[r2SCAN] interstitial Ca in amorphous In2O3, charge +2, mean over cells (remark: not checked against measurements; a learned potential made the glass): activation barrier for moving 10 Å from the ground-state site = 2.76 eV
[HSE06 on r2SCAN geometries] one extra W atom in 7% F fluorosilicate glass (SiOF), charge +1, mean over cells (remark: not checked against measurements; the glass is a bond-switching model; a lower path may be missing): activation barrier for moving 10 Å from the ground-state site = 2.08 eV
[r2SCAN] an extra Y atom in hydrogenated amorphous silicon carbonitride (SiCN:H) with 21% H, charge +1, mean over cells (remark: not checked against measurements; the glass is a bond-switching model; the guest binds to a flaw of the glass in some cells; the glass settles at the lowest site, which raises the barrier; a lower path may be missing): activation barrier for moving 10 Å from the ground-state site = 3.87 eV
[PBEsol on r2SCAN geometries] an extra Ni atom in amorphous Zr2Al2O7, charge +2, mean over cells (remark: not checked against measurements; a learned potential made the glass; an electronic state is unsure): activation barrier for moving 10 Å from the ground-state site = 2.36 eV
[DD-PBE0 on r2SCAN geometries] interstitial Rh in amorphous Ta3N5, charge +3, mean over cells (remark: not checked against measurements; a learned potential made the glass; charge or spin leaves the guest in some cells; a lower path may be missing): activation barrier for moving 10 Å from the ground-state site = 2.79 eV
[PBEsol on r2SCAN geometries] interstitial In in amorphous Ta3N5, charge +3, mean over cells (remark: not checked against measurements; a learned potential made the glass; a lower path may be missing): activation barrier for moving 10 Å from the ground-state site = 3.41 eV
[r2SCAN+rVV10 on r2SCAN geometries] interstitial La in amorphous MgAl2O4, charge +3, mean over cells (remark: not checked against measurements; a learned potential made the glass; a lower path may be missing): activation barrier for moving 10 Å from the ground-state site = 4.40 eV
[HSE06 on r2SCAN geometries] interstitial Sc in amorphous Si2N2O, charge +1, mean over cells (remark: not checked against measurements; a learned potential made the glass; a lower path may be missing; the guest binds to a flaw of the glass in some cells; the glass settles at the lowest site, which raises the barrier): activation barrier for moving 10 Å from the ground-state site = 3.98 eV
[PBEsol on r2SCAN geometries] interstitial Ru in amorphous MgAl2O4, charge +1, mean over cells (remark: not checked against measurements; a learned potential made the glass; a lower path may be missing; an electronic state is unsure): activation barrier for moving 10 Å from the ground-state site = 1.77 eV
[HSE06 on r2SCAN geometries] an extra Mg atom in amorphous Zn2SiO4, charge +2, mean over cells (remark: not checked against measurements; a learned potential made the glass): activation barrier for moving 10 Å from the ground-state site = 2.04 eV
[r2SCAN+rVV10 on r2SCAN geometries] extra Ag atom in PSG with P:Si = 1:8, charge +1, mean over cells (remark: not checked against measurements; the glass is a bond-switching model): activation barrier for moving 10 Å from the ground-state site = 1.13 eV
[r2SCAN] interstitial Ga in amorphous TiO2, charge +3, mean over cells (remark: not checked against measurements; a learned potential made the glass; a lower path may be missing): activation barrier for moving 10 Å from the ground-state site = 2.11 eV
[r2SCAN+rVV10 on r2SCAN geometries] interstitial Ti in amorphous Al2O3, charge +3, mean over cells (remark: not checked against measurements; a learned potential made the glass; a lower path may be missing): activation barrier for moving 10 Å from the ground-state site = 4.22 eV
[r2SCAN] interstitial Co in amorphous Si4O5N2, charge +1, mean over cells (remark: not checked against measurements; a learned potential made the glass): activation barrier for moving 10 Å from the ground-state site = 1.70 eV
[r2SCAN] an extra Ir atom in amorphous Na2Si2O5, charge 0, mean over cells (remark: not checked against measurements; a learned potential made the glass): activation barrier for moving 10 Å from the ground-state site = 2.64 eV